Compound	Space group	Case	Method	Remark	Result
Mg2ZrFeRh4	P4/mmm	Sn substituting for Mg (site 1 of 2), 1 in 8	DFT-PBEsol	-	density of states within about 0.4 eV of the Fermi level 0.481 states/eV per atom; spin polarisation near the Fermi level -45.49 %; net spin moment of the cell 17.25 μB; largest spin moment on one atom 3.290 μB
TiAg2Al9	P4/mmm	Ga substituting for Al (site 4 of 4), 11.1% Ga	DFT-HSE06	-	density of states within about 0.4 eV of the Fermi level 0.343 states/eV per atom
Au$_2$Ga$_2$Sb	#194	-	DFT-HSE06	-	density of states within about 0.4 eV of the Fermi level 0.317 states/eV per atom
SrMg$_2$Pd	#63	-	DFT-r2SCAN	-	density of states within about 0.4 eV of the Fermi level 0.525 states/eV per atom
Ag$_3$AsO$_4$	#218	-	optB88-vdW	-	density of states within about 0.4 eV of the Fermi level 0.311 states/eV per atom
La$_3$Pt$_2$NiZn$_3$	#189	neutral Pt monovacancy, supercell of 27 atoms	mBEEF	-	density of states within about 0.4 eV of the Fermi level 0.679 states/eV per atom
RuPtO$_4$	#14	neutral O monovacancy (next to 2 Pt and 1 Ru), supercell of 24 atoms	OFR2	-	density of states within about 0.4 eV of the Fermi level 0.523 states/eV per atom
In$_3$PSb$_2$	#164	-	WC	-	density of states within about 0.4 eV of the Fermi level 0.497 states/eV per atom
fcc NpH$_2$	-	substitutional La impurity at the Np site, 1 in every 8 substituted	DFT-PBEsol	not the ground state	density of states within about 0.4 eV of the Fermi level 1.352 states/eV per atom; spin polarisation near the Fermi level 75.21 %; net spin moment of the cell 27.51 μB; largest spin moment on one atom 3.015 μB
K2NaCdF6	I4/m	Hg substituting for Cd, 1 in 4	DFT-HSE06	-	density of states within about 0.4 eV of the Fermi level 0.499 states/eV per atom
CaLaY2Ru	P4/mmm	-	DFT-HSE06	-	density of states within about 0.4 eV of the Fermi level 0.802 states/eV per atom
Cu$_7$Ge	#225	neutral Ge monovacancy, supercell of 32 atoms	DFT (LDA)	-	density of states within about 0.4 eV of the Fermi level 0.321 states/eV per atom
CoAl$_7$	#10	-	DFT-PBEsol	-	density of states within about 0.4 eV of the Fermi level 0.469 states/eV per atom
AgGa$_2$Se$_4$	#111	substitutional Au impurity at the Ag site, 1 in every 4 substituted	r2SCAN+rVV10	-	density of states within about 0.4 eV of the Fermi level 0.411 states/eV per atom
Ba$_2$Pt$_4$Ga$_3$Sb	#21	substitutional Y impurity at the Ba site, 1 in every 6 substituted	DFT-r2SCAN	-	density of states within about 0.4 eV of the Fermi level 0.390 states/eV per atom
La$_4$Sn$_3$	#220	substitutional Sb impurity at the Sn site, 1 in every 12 substituted	DFT-PBEsol	-	density of states within about 0.4 eV of the Fermi level 0.720 states/eV per atom
Hf2Ge	I4/mcm	Li substituting for Ge, 1 in 8	vdW-DF3-opt1	-	density of states within about 0.4 eV of the Fermi level 0.631 states/eV per atom
Pt3Ni5Ge5Si3	Cm	neutral Ni-on-Ge antisite (site 2 of 4), 32-atom cell	N12	doubtful: the average over energy may be far from the value at the Fermi level itself, and can even change the other way	density of states within about 0.4 eV of the Fermi level 0.434 states/eV per atom
Hf$_3$PTe$_3$	#11	substitutional I impurity at the Te site (4-fold site), 1 in every 12 substituted	HSE12s	-	density of states within about 0.4 eV of the Fermi level 0.297 states/eV per atom
Nb$_3$WS$_8$	#8	-	SG4	-	density of states within about 0.4 eV of the Fermi level 0.554 states/eV per atom
β-MoB2	R-3m	Ag substituting for Mo, 1 in 8	DFT-r2SCAN	-	density of states within about 0.4 eV of the Fermi level 0.305 states/eV per atom
CoAl4	I4/mmm	neutral Al-on-Co antisite, 25-atom cell	HSEsol	-	density of states within about 0.4 eV of the Fermi level 0.289 states/eV per atom
Cu3AsS4	I-42m	Pt substituting for As, 1 in 4	HSE12	-	density of states within about 0.4 eV of the Fermi level 0.087 states/eV per atom
Sc$_3$ZrO	#8	-	DFT-HSE06	-	density of states within about 0.4 eV of the Fermi level 0.770 states/eV per atom